Simulation summary

HSE06 on r2SCAN geometries (VASP) run on AlSb (aluminum antimonide) (space group #216), Te on Sb's site at the intrinsic stacking fault on (111), net charge +1 e (remark: not checked against measurements; uncertain by about 0.005 eV from the potential step across the fault) finished: dopant segregation energy at the site closest to the fault plane, taken from the side of the polar fault with the lower dopant energy, negative values meaning segregation is favored = -0.006 eV
PBEsol run on clean Ru(0001), band of the scissor of NH2 bonded to two Ru (one mode per cell) at the reacting site after the step NH3 → NH2* + H* (NH3 dissociates at a bond to H), cell covering 1.0 square nanometres (remark: such values missed their lab check in r2SCAN+rVV10; the product may have lower forms) finished: harmonic vibrational wavenumber ν̃ = 1474 cm-1
harmonic transition-state theory on RPBE//rev-vdW-DF2 run on N(CH3)2(ads) → CH3NCH2(ads) + H(ads) on Al-terminated RuAl(100) finished: log10(kf/s⁻¹) at 200 °C = 2.6, log10(kf/s⁻¹) at 300 °C = 4.5, log10(kf/s⁻¹) at 400 °C = 5.9, log10 of the reverse rate coefficient in s⁻¹ per surface site at 300 °C, for unit coverages of the reacting species = 7.3
r2SCAN on r2SCAN+rVV10 geometries run on (0001)-oriented β-Si3N4 with surface concentrations of 6.0 × 10¹⁴ NH2/cm² and 6.0 × 10¹⁴ NH/cm², reacted MeSO3H (split into CH3O3S (with no bond to the surface) and H (on N)), coverage 0.67 × 10¹⁴ cm⁻² (remark: other products may be lower) finished: adsorbate-induced vacuum level shift relative to the adsorbate-free surface = 0.51 eV
r2SCAN on r2SCAN+rVV10 geometries run on bare C54-TiSi2(001), Si atom (bonded to 3 H, and to Ti of the surface) of intact adsorbed SiH4, coverage 0.64 per nm² (remark: the thin slab distorts; the surface is metastable, as it has a lower form) finished: Q_Bader of Si (ground state) = 1.86 e, Bader atomic charge q(Si) in the core-hole final state, hole charge counted = 0.90 e, number of electrons gained by the adsorbate on core-hole formation from Bader analysis, which overestimates the charge transfer = 1.13
rev-vdW-DF2 run on Al(N(CH3)2)2Br adsorbed on Al-terminated Al3Ta(110) finished: adsorption-induced change in zero-point energy = 0.05 eV, Bader charge on the adsorbate (net) = -0.88 e, work-function difference between the surface with and without the adsorbate, one adsorbate per 1.4 nm² = -0.32 eV, wavenumber of the stiffest harmonic adsorbate mode = 3012 cm-1
HSE06 run on wurtzite AlN (space group #186), interstitial oxygen, charge -1, spin 1/2, about Cs symmetry, nucleus: Al with 4 N at 1.84 to 1.89 Å, 3.68 Å from the atom with the most spin, mean of 2 alike (remark: this charge is never the stable one; the isotropic part lacks core polarization) finished: smallest-magnitude principal value of the ²⁷Al hyperfine tensor = 0.13 MHz, intermediate-magnitude principal value of the ²⁷Al hyperfine tensor = 0.70 MHz, largest-magnitude principal component of A(²⁷Al) = 3.55 MHz
B3LYP-D4/C-PCM run on TS1 for Si–O cleavage by H3PO4 in the SiO2 cluster model Si(OSiH3)2F-OSiH3 in aqueous solution, 3 further explicit waters, etchant at 1 mol/L, associative path; at this point: Si-O forms finished: Si–O distance to the leaving group = 1.617 Å, imaginary frequency (absolute value) = 103 cm-1, length of the partially formed Si-O bond = 2.258 Å, attack angle relative to the bond to the leaving group = 81 degrees
r²SCAN run on monoclinic HfO2 (space group #14), hafnium vacancy, μ_tot(q = -1) = 1 μB, μ_tot(q = -2) = 0 μB, q = -2 in a metastable atomic configuration (remark: one charge is never the lowest (negative U)) finished: generalized coordinate change ΔQ, charge states -1/-2 = 5.14 amu^½ Å, max. atomic displacement, -1/-2 = 0.80 Å
r²SCAN run on NbS (space group P-6m2) (remark: not checked against measurements) finished: combined area of the spin-up and spin-down Fermi surfaces = 37.1 Å⁻², ⟨vF⟩ = 6.23 ×10⁵ m/s, Fermi-level DOS per atom = 0.636 states/(eV atom)
r2SCAN+rVV10 run on anatase TiO2/SnO2 (001) superlattice, I-4m2 phase, 1/1 cation-layer periodicity, no external stress (remark: not checked against measurements) finished: average distance from Sn to its bonded neighbors = 2.031 Å, minimum first-shell bond length R_min of Sn = 2.002 Å, effective number of nearest neighbors around Sn = 5.9, largest Sn displacement magnitude u_max from ideal positions = 0.00 Å, average distance from Ti to its bonded neighbors = 1.976 Å, minimum first-shell bond length R_min of Ti = 1.970 Å
scalar-relativistic Hartree-Fock run on an isolated pair of neutral Li and Ni atoms, lowest electronic state found, relative to the separate atoms (remark: not checked against measurements) finished: pair interaction energy at an interatomic distance of 0.07 Å = 10362.0 eV, pair interaction energy at an interatomic distance of 0.1 Å = 6081.2 eV, pair interaction energy at an interatomic distance of 0.125 Å = 4257.0 eV, pair interaction energy at an interatomic distance of 0.15 Å = 3120.4 eV, pair interaction energy at an interatomic distance of 0.2 Å = 1805.4 eV, pair interaction energy at an interatomic distance of 0.25 Å = 1108.9 eV
PBE0-D3(BJ) run on gas-phase reaction Zn(SiH3)Cl → Zn(SiH3) + Cl finished: Zn-L bond length in the reactant (L = leaving ligand, bound through Cl) = 2.099 Å, Σ(Wiberg-Mayer bond orders) to the leaving ligand = 0.38, relaxed bond force constant k_relaxed for the bond that dissociates = 236 N/m, sum of Bader atomic charges over the leaving ligand in the reactant = -0.61 e, non-ZPE-corrected dissociation energy to fragments in their unrelaxed geometries = 455 kJ/mol
PBEsol run on Hf-substituted perovskite BaTiO3 (4 Hf on Ti sites per 8 formula units), unstressed Cc phase, one quasi-random configuration, a ≤ b ≤ c in the pseudocubic frame (remark: not checked against measurements; includes local shifts around the defects) finished: mean Ti polar displacement ⟨ua⟩ = 0.073 Å, average polar shift of Ti in the b direction = 0.086 Å, mean polar displacement Δ_Ti along c = 0.086 Å
r2SCAN+rVV10 run on Au adatom on Ir(111) finished: d_min(adatom–Ir) at the saddle point of the lowest-energy hopping path = 2.61 Å, height h at the TS of the most favorable hop, above the top atom of the clean surface = 2.21 Å, net Bader charge at the saddle point of the lowest-energy hopping path = -0.07 e, adatom local spin magnetic moment, magnitude, by Hirshfeld analysis at the saddle of the minimum-barrier hop = 0.00 μ_B
B2GP-PLYP-D3(BJ)//ωB97X-D3(BJ) run on gas-phase ion-pair formation e⁻ + HfF2(NMe2)2 → HfF2(NMe2)⁺ + NMe2⁻ + e⁻ (remark: not checked against measurements) finished: 0 K thermochemical threshold energy = 10.44 eV
LAK run on Heusler Pd2ScAl (space group Fm-3m), r2SCAN structure (remark: the lattice has imaginary phonons at 295 K in one or more functionals) finished: ⟨vF⟩ = 6.83 ×10⁵ m/s
RPBE run on Cu self-diffusion along the coincidence interface of Cu(111) with Ti(0001), matched at 4:3 surface cells, rotated by 30°, Ti strained by -0.6% and -0.6% (remark: the same calculation in r2SCAN missed its lab check; an idealized interface; metastable, as the host can rebuild around the defect) finished: VFE of Cu = 1.01 eV
r2SCAN+rVV10 run on Ga adatom on a free-standing h-BN monolayer with a 21.8° 5-7 grain boundary with B-B bonds, TS for passing through the sheet finished: energy cost of deforming the sheet = 6.84 eV
LAK ΔSCF on r2SCAN geometries run on amorphous In-Ga-Zn-O (In:Ga:Zn = 5:1:6), O atom (neighbours Zn at 1.96 Å (which has 4 O), Zn at 1.99 Å (4 O), In at 2.05 Å (5 O); 3.53 Å from the defect) at an O vacancy (charge 0; the missing O was bonded to 2 In and 1 Ga; nearest metals Ga at 1.5 Å, In at 1.8 Å, Zn at 3.2 Å, In at 3.3 Å and Zn at 3.4 Å) (remark: not checked against measurements; a learned potential made the glass; includes a lasting rearrangement of the glass) finished: ΔBE(O 1s) relative to the O mean in the defect-free film = -0.36 eV
HSE06-D3//r2SCAN+rVV10 run on HF adsorbed on Si0.5Ge0.5(100), with OH on each dimer's Si and H on its Ge, on alternate sides of the row, coverage 0.82 per nm², intact (remark: not checked against measurements; one random arrangement of the alloy) finished: adsorption energy, defined as E(adsorbate/surface) − E(surface) − E(free adsorbate) = -0.66 eV
B2GP-PLYP-D3(BJ)//ωB97X-D3(BJ) run on the gas-phase dissociative ionization e⁻ + CH2Br2 → CH2Br + Br⁺ + 2 e⁻ (remark: this method's mean absolute error is over its lab check's limit) finished: 0 K thermochemical threshold energy = 14.35 eV
r2SCAN+rVV10 run on Al+Ta co-substituted HfO2 with the tetragonal P42/nmc structure (cation-site fractions: 6.25% Al, 6.25% Ta), cell and ions relaxed to zero stress, single Hf28Al2Ta2O64 SQS cell (remark: this method missed its lab check; the tetragonal cell is distorted, and is tetragonal only on average) finished: ΔE relative to the polar Pca2_1 phase = 27.0 meV per formula unit
LDA run on Be-doped wurtzite ZnO with Be on 41.7% of cation sites, cell and ions relaxed to zero stress, single Zn28Be20O48 SQS cell (remark: not checked against measurements) finished: clamped static relative permittivity perpendicular to the c axis = 8.72, static dielectric constant parallel to c at constant strain, ε∥^S = 9.22
r²SCAN run on GaN (gallium nitride) (space group #186), I1 stacking fault on (0001), 2% in-plane biaxial tension (strain) finished: normal displacement across the fault (positive for expansion) = 0.009 Å, electron potential-energy step across the fault, towards the cation face = -0.124 eV
HSE06 on r2SCAN geometries run on MoC (space group P-6m2), Cu migration by the vacancy mechanism, on Mo's site, paired with a vacancy of Mo (remark: not checked against measurements; a hybrid on so coarse a k-mesh is unreliable in a metal; activation energies built on it missed their lab check) finished: activation energy for migration within the (001) plane = 2.66 eV
r²SCAN run on H interstitial near where Al2O3 meets the (0001) face of Al0.25Ga0.75N, 3.8 Å into the amorphous Al2O3 from interface 1, the Ga face, (0001), of Al0.25Ga0.75N against Al2O3, bonded to 1 O at charge +1, bonded to 2 Al at charge -1, Fermi level at the VBM of Al0.25Ga0.75N, against H2 molecules (remark: one site in one model; its depth differs with its charge; not checked against measurements) finished: formation energy for a defect charge of +1 = -1.66 eV
r²SCAN run on amorphous In-Ga-Zn-O (In:Ga:Zn = 10:1:1), O atom (bonded to 3 In; to 3 In and 1 Ga without the defect; 2.55 Å from the defect) at an O vacancy (charge +2; the missing O was bonded to 2 In and 1 Ga; nearest metals In at 2.0 Å, In at 2.2 Å, Ga at 2.3 Å, In at 3.6 Å and Zn at 3.8 Å) (remark: not checked against measurements; a learned potential made the glass; includes a lasting rearrangement of the glass; without the cell's charged background, about 0.2 eV higher per unit of positive charge; with the core hole its sign may differ) finished: O 1s binding energy shift without final-state effects, relative to the O average in the defect-free film = -0.08 eV, ΔEB(O 1s, initial state) with respect to the same site in the defect-free cell = 0.03 eV
r2SCAN+rVV10 run on bare (110) face of NiAl, C atom (bonded to H, N and C; one of 2 alike) of intact adsorbed pyridine, coverage 1.08 × 10¹⁴ cm⁻² finished: d(C–H) = 1.09 Å, d(C–N) = 1.34 Å, r(C-C) = 1.38 Å, height relative to the topmost heavy atom of the surface before adsorption = 3.0 Å
r2SCAN + Landauer transport run on S interstitial at the asymmetric Σ75 (3 -4 0)/(2 -11 10) grain boundary in fcc Cu (misorientation 52.2°), position 57 in the MLIP stability order of 62 sites (most stable = 1), coverage of 1.04 solute atoms per nm² (remark: this method missed its lab check on pure metals' clean boundaries; it moved off that site as it relaxed; may depend on the cell's size; may not be converged) finished: ΔRA relative to the clean boundary = 0.1 fΩ m², RA = 0.296 fΩ m², mean electron reflectivity = 25.7 %, Landauer conductance per unit area = 0.8680 ×10¹⁵ S/m²
ωB97X-D3(BJ) run on gaseous TaOF2, name: difluorooxotantalum finished: stockholder (Hirshfeld) charge on Ta = 0.88 e, stockholder (Hirshfeld) charge on O = -0.40 e, charge on each fluorine atom by Hirshfeld partitioning = -0.24 e, Hirshfeld spin population on the Ta atom = 0.99, Hirshfeld spin population on the O atom = -0.01, integrated spin density on each F atom (Hirshfeld partitioning) = 0.01
r2SCAN ΔSCF on r2SCAN+rVV10 geometries run on Si(100)-(2×1), with one H on each dimer atom, Cl atom (bonded to Nb; Cl-Nb 2.26 Å) of intact adsorbed NbCl5, coverage 0.85 per nm² (remark: not checked against measurements; less sure, as electrons probably drifted into a level that the hole pulls down) finished: ΔBE(Cl 2p3/2) vs. Cl bonded to Nb at 2.27 Å in NbCl5(g) = -1.70 eV, final-state (screening) part of the Cl 2p3/2 shift (relative to Cl bonded to Nb in gaseous NbCl5, 2.27 Å from its heavy neighbour) = -1.44 eV